Simulation summary

Q: What does Boltzmann equation in r2SCAN give for Al3LaO6 (#12) (temperature: 300)?
A: The isotropic average of the lattice thermal conductivity tensor at room temperature (Boltzmann transport, r2SCAN meta-GGA) is 15.49 W/(m·K), the lowest directional κ_L at room temperature (r2SCAN) is 11.96 W/(m·K), the ratio of the largest to the smallest principal lattice thermal conductivity at room temperature calculated with r2SCAN is 1.5, the mean phonon Γ/ω (r2SCAN, 300 K) is 1.2 % and the relative coherence contribution to the lattice thermal conductivity at room temperature (BTE, r2SCAN) is 3.77 %.

Q: What does HSE06 give for Zn2CsGeP3 (#40)?
A: The computed bandgap is 0.48 eV.

Task: estimate the r2SCAN result for Li3GeSb3Te7 (#156).
Answer: calculated density 5.33 g/cm³, energy relative to the most stable decomposition products 60 meV atom⁻¹ and crystal binding energy relative to isolated atoms 2.70 eV/atom

Q: What does r2SCAN+rVV10 give for a Cd2MgRbCsTe4(100) slab (#46)?
A: The surface formation energy is 0.28 J/m².

Task: estimate the DD-r2SCANH with spin-orbit coupling result for HgSiF6 (#148).
Answer: computed bandgap 8.30 eV

Q: What does r2SCAN give for Be2MoNb4Si (#140)?
A: The volume is 14.7 Å^3/atom.

Q: What does r2SCAN give for ZnPd3O7 (R-3)?
A: The K_0 is 103 GPa.

Q: What does HSE06 with spin-orbit coupling where it matters, averaged at 300 K give for In2MgN2 (#166)?
A: The average effective mass of holes with the HSE06 hybrid functional is 0.53 mₑ.

Task: estimate the r2SCAN result for Co3Si8 (Pm-3m).
Answer: modulus of rigidity 81 GPa and E-modulus 208 GPa

Task: estimate the r2SCAN+rVV10, from the Fermi surface result for Sm3Ni6Sb5 (P21/m).
Answer: average plasma frequency 2.77 eV

Q: What does r2SCAN give for InScTeSe (#160)?
A: The calculated density is 5.39 g/cm³, the energy relative to the most stable decomposition products is 77 meV atom⁻¹ and the crystal binding energy relative to isolated atoms is 3.97 eV/atom.

Q: What does r2SCAN give for CuCaNaKO2 (#119)?
A: The difference in %R between polarizations (λ = 633 nm) is 9 points, the average interband ε_2 from 800 to 2500 nm is 3.3, the spectrally averaged (700–1350 nm) volume-normalised absorption of a small nanosphere in water is 10.2 μm² per μm³ and the spectrally averaged (400–700 nm) volume-normalised absorption of a small nanosphere in water is 21.8 μm² per μm³.

Task: estimate the full matrix elements in PBEsol, on HSE06's bands result for Hf2CO2 (P-3m1) (carriers: both).
Answer: mobility of electrons from a full-matrix-element calculation 320 cm²/Vs and hole mobility calculated with full matrix elements 80 cm²/Vs

Task: estimate the r2SCAN result for a β-SiB3(101) slab.
Answer: surface formation energy 2.21 J/m²

Task: estimate the HSE06 result for ScSe2 (#12).
Answer: electron complexity factor (HSE06) 2.4, HSE06 electron effective mass along the lightest direction 0.27 mₑ, maximum eigenvalue of the electron effective mass tensor at the HSE06 level 1.05 mₑ, smallest HSE06-calculated vertical energy difference between the electron band and the next band near the CB edge 0.69 eV, assured N_v*K* for electrons (HSE06) 2.4 and assured conduction-band density of states effective mass at the HSE06 level 0.83 mₑ

Q: What does r2SCAN give for FeGeSi30 (#1)?
A: The calculated density is 2.51 g/cm³, the energy relative to the most stable decomposition products is 107 meV atom⁻¹ and the crystal binding energy relative to isolated atoms is 4.56 eV/atom.

Q: What does anisotropic Eliashberg theory in PBEsol give for NbHf4N5 (#87)?
A: The critical temperature within the anisotropic Migdal–Eliashberg formalism is 6.7 K.

Q: What does HSE06 give for ZnCdCu4O8 (#13)?
A: The computed bandgap is 1.81 eV.

Task: estimate the r2SCAN+rVV10 result for Hf2As3Se (#99).
Answer: volume 18.9 Å^3/atom

Q: What does r2SCAN give for BiLa9P6S2 (#164)?
A: The net magnetic moment μ is 0.00 μ_B/atom.

Task: estimate the the Bethe-Salpeter equation for an X-ray absorption spectrum (on r2SCAN's bands) result for CH2O2F2·HF (P-1).
Answer: X-ray absorption cross section at the first maximum of the carbon K edge from the Bethe–Salpeter equation 11.9 Mb

Q: What does r2SCAN give for WSc2N4 (#227)?
A: The modulus of rigidity is 113 GPa and the E-modulus is 289 GPa.

Q: What does r2SCAN give for a ScTlSe2(0001) slab (#166) (remark: may be polar)?
A: The surface formation energy is 0.69 J/m².

Task: estimate the r2SCAN result for a Ga6Rh(001) slab (#15) (remark: perhaps lowered by a distortion).
Answer: surface formation energy 0.68 J/m²